Computed values

[hybrid DFT (HSE06)] PtNi4 [I4/m], neutral H interstitial, 30-atom supercell (remark: doubtful: the cells may be in different spin or electronic states, so their differences needn't come from the stated change): near-Fermi-level density of states (DOS, window half-width ≈ 0.4 eV) = 0.298 states/eV per atom, electron spin polarization in an energy window around EF = -33.59 %, net spin magnetisation per cell = 23.62 μ_B, largest local magnetic moment (spin contribution) = 1.138 μ_B
[r²SCAN+D3(BJ)] Sb3AsS6 [P21/m], P substituting for S (site 3 of 6), 1 in 24: a-axis lattice constant = 11.51 angstrom, unit cell dimension b = 3.719 angstrom, cell parameter along the c axis = 12.09 angstrom, average nearest-neighbor distance at the doped site = 2.581 angstrom, change in cell volume per atom = 1.318 %
[DFT (r2SCAN)] In2GaAlP4 [Pm], P-site As (site 3 of 8), substituted fraction x = 1/16: a-axis lattice constant = 6.992 angstrom, unit cell dimension b = 4.022 angstrom, cell parameter along the c axis = 13.34 angstrom, mean distance between the dopant and its 4 nearest neighbours = 2.509 angstrom, change in cell volume per atom = 0.662 %
[MS-PBEl] LaAuO [P4/nmm] (remark: doubtful): electron band mass = 0.24 mₑ
[MACE-MPA-0 (machine-learned potential)] Ti5Se8 [C2/m], neutral vacant Se site (site 1 of 3), 26-atom simulation cell, Se-rich chemical potentials: defect formation energy = 2.84 eV
[DFT-PBEsol] Rh5Pt [P-62m], neutral vacant Rh site (next to 2 Pt and 10 Rh), 36-atom simulation cell, Rh-rich chemical potentials: defect formation energy = 1.60 eV
[DFT-PBEsol] Mg3ZnSe4 [P-43m], Sb substituting for Se, 1 in 16: net spin magnetisation per cell = 1 μ_B, largest local magnetic moment (spin contribution) = 0.254 μ_B
[DFT (r2SCAN)] Ca2Ni3O8 [C2/m], (110) surface, 15.0 Å film: E_surf = 1.24 J/m²
[r²SCAN+rVV10] PdNi3Se6 [R3]: near-Fermi-level density of states (DOS, window half-width ≈ 0.4 eV) = 0.553 states/eV per atom
[r²SCAN+D3(BJ)-ATM] ZnSeF(1 0 0) [C2], 6.8 Å thick (remark: doubtful: it includes the strain energy of another functional's geometry): E_surf = 0.18 J/m²
[HSEsol] BaAs2P(0 0 1) [C2/m], 13.5 Å thick: electron affinity χ = 3.19 eV
[DFT (r2SCAN)] WCr4Ga [F-43m], Cr-site Sb, substituted fraction x = 1/16: a-axis lattice constant = 6.797 angstrom, mean distance between the dopant and its 6 nearest neighbours = 2.519 angstrom, change in cell volume per atom = 3.700 %
[DFT (r2SCAN)] AuAgSb [F-43m], (110) surface, 13.6 Å film: vacuum work function = 4.79 eV
[hybrid DFT (HSE06)] CaLaAsSe(11-20) [R3m], 10.7 Å thick: electron affinity χ = 2.88 eV
[hybrid DFT (HSE06)] SrCuGaSi2 [I-4m2]: theoretical bandgap = 0.00 eV
[r²SCAN+rVV10] GaSb(1 0 0) [I-4m2], 13.6 Å thick (remark: doubtful: it includes the strain energy of another functional's geometry): E_surf = 0.60 J/m²